First-principles data

Within r2SCAN0, Ba2CrO5 (C2/m, No. 12) is found to have a magnetic moment per atom of 0.00 Bohr magnetons per atom.